Computed values

formula	system	method	remark	result
4H-SiC	interstitial fluorine atom, 4H phase, 1 × 10^20 cm^-3 of defects with charge +1, ignoring scattering by free carriers, mean over crystal directions	HSE06 (partly with r²SCAN force constants) + T-matrix and Boltzmann transport	the same calculation in r2SCAN missed its lab check on dopants that give free carriers; the defect's scattering is probably a little low; rough, as an atom is too loosely held to be harmonic	κ_lat at 300 K with defect-induced IFC changes alone (defect mass set to zero) 267 W/m-K
monoclinic Ga2O3	silicon-for-oxygen substitution, threefold-coordinated O site with two tetrahedral Ga neighbors, neutral charge state, Si relaxed off-center, directionally averaged	PBEsol (partly with r²SCAN force constants) + T-matrix and Boltzmann transport	the same calculation in r2SCAN missed its lab check	k_L (300 K, defect conc. 1e17 cm⁻³) 17.0 W/m-K; lattice thermal conductivity at 300 K for a defect concentration of 1 × 10¹⁸ cm⁻³ 16.9 W/m-K; lattice thermal conductivity κ_l (300 K, 1e19 defects/cm³) 16.4 W/m-K; lattice thermal conductivity at 300 K for a defect concentration of 1 × 10²⁰ cm⁻³ 13.1 W/m-K; lattice thermal conductivity κ_L (300 K, 1e21 defects/cm³) 7.16 W/m-K